Computed values

PtCu in P3m1; DFT (r2SCAN); enthalpy of formation -0.13 eV per atom